{"formula": "RhZrMg", "sg": "Pnma, no. 62", "case": "(100)-oriented surface, 11.1 Å thick", "xc": "DFT (PBEsol)", "work function [eV]": 3.8}
{"formula": "VZnO₃", "sg": "Pnma, no. 62", "case": "(001)-oriented surface, 10.1 Å thick", "xc": "r2SCAN meta-GGA", "work function [eV]": 5.0}
{"formula": "In₃Ir", "sg": "Cmcm, no. 63", "case": "(001)-oriented surface, 8.7 Å thick", "xc": "optB88-vdW", "work function [eV]": 4.1}
{"formula": "FeCo", "sg": "Pm3̄m, no. 221", "case": "(110)-oriented surface, 7.9 Å thick", "xc": "r2SCAN meta-GGA", "work function [eV]": 4.9}
{"formula": "SrAs", "sg": "Immm, no. 71", "case": "(100)-oriented surface, 11.4 Å thick", "xc": "rev-vdW-DF2", "work function [eV]": 3.1}
{"formula": "GaTi₃", "sg": "Pmmn, no. 59", "case": "(100)-oriented surface, 9.2 Å thick", "xc": "r2SCAN meta-GGA", "work function [eV]": 4.4}
{"formula": "Pt2PdGe4", "sg": "R-3m", "case": "(11-20) surface, 9.9 Å film", "xc": "r²SCAN+SOC", "work function [eV]": 4.8}
{"formula": "TaTiCN", "sg": "R3m, no. 160", "case": "(112̄0)-oriented surface, 4.6 Å thick", "xc": "HSE06 hybrid DFT", "work function [eV]": 3.8}
{"formula": "Cu₄Ni₃Co", "sg": "R3m, no. 160", "case": "(112̄0)-oriented surface, 6.2 Å thick", "xc": "r2SCAN meta-GGA", "work function [eV]": 4.4}
{"formula": "YLa₂O₃", "sg": "P3̄m1, no. 164", "case": "(112̄0)-oriented surface, 10.5 Å thick", "xc": "r2SCAN meta-GGA", "work function [eV]": 2.8}
{"formula": "FeCo5", "sg": "P4/mmm", "case": "(101) surface, 14.3 Å film", "xc": "HSE06 hybrid DFT", "remark": "doubtful: the run may have ended in a false, metastable or unconverged electronic or spin state", "work function [eV]": 4.2}
{"formula": "BiSc₂Se", "sg": "R3̄m, no. 166", "case": "(101̄0)-oriented surface, 5.7 Å thick", "xc": "r2SCAN meta-GGA", "work function [eV]": 3.6}
{"formula": "ZrCo2P2", "sg": "P-3m1", "case": "(11-20) surface, 3.6 Å film", "xc": "HSE06 hybrid DFT", "work function [eV]": 4.4}
{"formula": "L10 PtV", "case": "(101)-oriented surface, 11.0 Å thick", "xc": "DFT (PBEsol)", "work function [eV]": 5.1}
{"formula": "PtTiBa", "sg": "P4/nmm, no. 129", "case": "(100)-oriented surface, 11.3 Å thick", "xc": "r2SCAN meta-GGA", "work function [eV]": 2.7}
{"formula": "AlTaB", "sg": "Cmcm, no. 63", "case": "(001)-oriented surface, 4.6 Å thick", "xc": "DFT (PBEsol)", "work function [eV]": 4.2}